Relaxed structures from a DFT study of cleavage through a sheet of Sn on Cu sites in the (111) plane of Cu (Fm-3m); 18.09 Sn per nm² or 1 per primitive cell of the plane, neutral cell, cut between atomic planes 2.06 Å apart

They can include metastable forms, forms that only their symmetry keeps from distorting, and reference structures, such as a clean host or a free molecule. Many lattices were held, and may come from another functional. Learned potentials proposed many of the starting structures, and made any amorphous part.

A slab (6 Cu and 1 Sn atoms), relaxed in r2SCAN with the first atom held:
7
Lattice="2.5267 0 0 1.2634 2.1882 0 0 0 24.9" pbc="T T F"
Cu 1.266 0.724 12.439
Cu 1.264 0.723 6.283
Cu 2.528 1.453 8.329
Cu 1.266 2.183 10.379
Cu 2.53 1.454 14.499
Cu 1.263 2.181 16.549
Sn 1.329 0.761 19.035

A periodic cell of the crystal with a sheet of the guest (6 Cu and 1 Sn atoms), relaxed in r2SCAN with its height free:
7
Lattice="2.5267 0 0 1.2634 2.1882 0 -1.2634 0.7294 15.525" pbc="T T T"
Cu 1.263 0.729 1.506
Cu 2.527 1.459 3.568
Cu 1.263 2.188 5.624
Cu 1.263 0.729 7.683
Cu 0 1.459 9.739
Cu 1.263 2.188 11.801
Sn 1.263 0.729 14.416
